DFT results

When FrRuF6 (R-3m) is calculated with r2SCAN (remark: doubtful), the hole effective mass (harmonic mean over directions) is 8.412 m_0.
When chalcopyrite magnesium silicon nitride (I-42d) ((001) in-plane biaxial strain of +2%) is calculated with LDA, the volume per atom is 10 Å^3/atom.